When As4Ru (P21/c, No. 14) (ε_biax = +1% in the (100) plane) is calculated with LAK, the theoretical minimum vertical band gap is 0.686 eV.